First-principles data

r²SCAN run on calcite LuBO₃ (space group R3̄c, No. 167) finished: shear modulus = 70 GPa, Young's modulus = 183 GPa